First-principles data

formula  symmetry  functional  result
Zn₄Ca₂Ge₃Si  P4̄m2  r2SCAN  absorption of a small sphere in water (400 to 700 nm) 9.4 μm²/μm³; absorption of a small sphere in water (700 to 1350 nm) 6.6 μm²/μm³
InAuNb₂  I4/mmm  r2SCAN  permittivity at 633 nm (ε1) 4.9; permittivity at 633 nm (ε2) 21
Ni₅BaP₃  Cmcm  r2SCAN  interband ε2 (0.5 eV) 62; interband ε2 (0.75 eV) 36; interband ε2 (1 eV) 31; interband ε2 (1.25 eV) 25; interband ε2 (1.5 eV) 23; interband ε2 (2 eV) 19
Rb2TlErF6  P21/c  r2SCAN  mean electron mass 1.50 m_e